With r2SCAN+U+rVV10, we obtain for CoI₂F₂ (Cmmm) a d_NN(Co–F) of 1.76 Å and a d_NN(Co–I) of 2.87 Å.

With r2SCAN+U, we obtain for In₃UI₇ (P1) a d_NN(U–I) of 3.05 Å and a d_NN(In–I) of 3.24 Å.

Calculations on RbNbSi₃O₉ (P6̄c2) with DFT (r2SCAN) yield a d_NN(Si–O) of 1.61 Å, a d_NN(Nb–O) of 1.97 Å and a d_NN(Rb–O) of 2.96 Å.

With DFT (r2SCAN), we obtain for Li₂AlB₅O₁₀ (P2₁/c) a d_NN(B–O) of 1.35 Å, a d_NN(Al–O) of 1.74 Å and a d_NN(Li–O) of 1.93 Å.

Calculations on KBaHgBi (F-43m) with r2SCAN+rVV10 yield a d_NN(Ba–Hg) of 3.61 Å, a d_NN(K–Bi) of 3.61 Å and a d_NN(K–Hg) of 3.61 Å.

With DFT (r2SCAN), we obtain for HfTi₆Sn (Amm2) a Ti–Ti nearest-neighbor distance of 2.76 Å, a d_NN(Hf–Ti) of 2.84 Å and a d_NN(Ti–Sn) of 2.92 Å.

With DFT (r2SCAN), we obtain for Rb2Rh(IO3)6 (R-3) a d_NN(I–O) of 1.80 Å, a d_NN(Rh–O) of 1.98 Å and a d_NN(Rb–O) of 2.89 Å.

With r2SCAN+rVV10, we obtain for lanthanum(III) selenide (La₂Se₃) (Pnma) a d_NN(La–Se) of 3.00 Å.

With r2SCAN+U+rVV10, we obtain for Al₂VBr₈ (C2/m) a d_NN(Al–Br) of 2.26 Å and a d_NN(V–Br) of 2.65 Å.

Calculations on Fr₃Cu₂Br₇ (I4/mmm) with r2SCAN+rVV10 yield a d_NN(Cu–Br) of 2.52 Å and a d_NN(Fr–Br) of 3.65 Å.

With r2SCAN+rVV10, we obtain for InRhI₆ (C2) a d_NN(Rh–I) of 2.68 Å and a d_NN(In–I) of 2.90 Å.

Calculations on Ba₄Cu₃SnO₉ (Pm3̄n) with r2SCAN+U yield a d_NN(Cu–O) of 1.92 Å, a d_NN(Sn–O) of 2.07 Å and a d_NN(Ba–O) of 2.82 Å.